* B2 O6 Pb1 Ra1 (space group #148), silicon substitutional on boron ($\mathrm{Si_{B}}$), 1-in-8 replacement: PBEsol calculated largest eigenvalue gap in the neighborhood of the Fermi level 2.344 eV, calculated HOMO-LUMO energy gap ΔE$_{HL}$ 0.139 eV
* Ag2 Ge1 K2 Se4 (space group #70), radium substitutional on potassium ($\mathrm{Ra_{K}}$), 1-in-8 replacement: HSE06 calculated largest eigenvalue gap in the neighborhood of the Fermi level 1.405 eV, calculated HOMO-LUMO energy gap ΔE$_{HL}$ 0.000 eV; vs experiment: undoped Ag2 Ge1 K2 Se4 (orthorhombic): band gap 2.0 eV
* Ca1 O3 Sn1 (space group #62), bismuth substitutional on calcium ($\mathrm{Bi_{Ca}}$), 1-in-8 replacement: r²SCAN calculated largest eigenvalue gap in the neighborhood of the Fermi level 2.591 eV, calculated HOMO-LUMO energy gap ΔE$_{HL}$ 0.000 eV; vs experiment: undoped Ca1 O3 Sn1 (orthorhombic perovskite, Pnma): band gap 4.4 eV
* Ag1 Al1 O8 Se2 (space group #12), sulfur substitutional on selenium ($\mathrm{S_{Se}}$), 1-in-8 replacement: HSE06 calculated largest eigenvalue gap in the neighborhood of the Fermi level 3.889 eV, calculated HOMO-LUMO energy gap ΔE$_{HL}$ 3.889 eV
* Ge5 Si3 (space group #6), bismuth substitutional on silicon ($\mathrm{Bi_{Si}}$) (site 2 of 3), 1-in-24 replacement: HSE06 calculated largest eigenvalue gap in the neighborhood of the Fermi level 0.539 eV, calculated HOMO-LUMO energy gap ΔE$_{HL}$ 0.000 eV
* H6 Ir1 K2 Na1 (space group #225), cadmium substitutional on iridium ($\mathrm{Cd_{Ir}}$), 1-in-4 replacement: DD-PBE0 calculated largest eigenvalue gap in the neighborhood of the Fermi level 2.510 eV, calculated HOMO-LUMO energy gap ΔE$_{HL}$ 0.000 eV, net spin magnetic moment per cell 1 Bohr magnetons, maximum spin magnetic moment on a single atom 0.068 Bohr magnetons
* Al3 In3 N8 Y2 (space group #81): TASK calculated largest eigenvalue gap in the neighborhood of the Fermi level 2.132 eV, calculated HOMO-LUMO energy gap ΔE$_{HL}$ 2.132 eV
* Ag2Ga2Se3Te (space group C2), Ge substituting for Ga, 1 in 8: TASK calculated largest eigenvalue gap in the neighborhood of the Fermi level 0.683 eV, calculated HOMO-LUMO energy gap ΔE$_{HL}$ 0.000 eV